Simulation summary

r2SCAN+rVV10 run on hexagonal MoS2(0001) grown on cubic C(110), fit 3 finished: shortest film–substrate distance = 3.25 Å
r2SCAN+rVV10 run on hexagonal MoP(10-10) grown on cubic CaS(100) finished: shortest film–substrate distance = 2.15 Å, potential step due to the interface dipole = 1.47 eV
r2SCAN+rVV10 run on I4/mmm In(001) on I-4 ZnIn2Se4(100) finished: shortest film–substrate distance = 2.79 Å, potential step due to the interface dipole = -1.18 eV
r2SCAN+rVV10 run on tetragonal NbGa3(112) grown on hexagonal GaN(11-20) finished: shortest film–substrate distance = 2.03 Å, potential step due to the interface dipole = -0.111 eV